Computed values

Compound; System; Functional; Remark; Result
a free-standing (101) film of 8 cation layers cut from polar orthorhombic (Pca21) ZrO2; polar axis c, in-plane lattice relaxed, with areas as cut, bare, faces named by its polarization as cut; HSE06 on r²SCAN+rVV10 geometries; "not checked against measurements; the film left that phase as it relaxed, and what it became depends on the search"; "slab energy in excess of the bulk crystal divided by the total area of both surfaces 1.678 J/m^2; ΔE vs. bulk monoclinic (P21/c) 548.2 meV per cation; vacuum level difference between the polar faces (positive minus negative) -1.16 eV"
unsupported 3-cation-layer HfO2 (110) slab cleaved from the tetragonal P42/nmc phase; orientation given in the axes of a 3.6 × 3.6 × 5.2 Å cell, both faces clean; one-shot HSE06 on r²SCAN+rVV10 orbitals and geometries; "not checked against measurements; the film left that phase as it relaxed, and what it became depends on the search"; "slab energy in excess of the bulk crystal divided by the total area of both surfaces 1.205 J/m^2; ΔE vs. bulk monoclinic (P21/c) 807.2 meV per cation"
slab model of the orthorhombic Pca21 Hf0.5Zr0.5O2 (101) surface (free-standing, 8 cation layers); polar axis c, Hf and Zr in alternate planes, with 1 × (O²⁻ added on the positive face and O²⁻ taken off on the negative face) per 37 Å² cell; r²SCAN+rVV10; "not checked against measurements; includes the effect of the field from its faces' net charge; it may have no barrier to the lower form; only metastable"; "slab energy in excess of the bulk crystal divided by the total area of both surfaces 2.317 J/m^2; ΔE vs. bulk monoclinic (P21/c) 703.9 meV per cation; per-pair energy of adding charges to the surfaces of the bare film (negative means energetically favourable) 0.504 eV; excess energy over the most stable geometry identified for the same slab 63 meV per cation"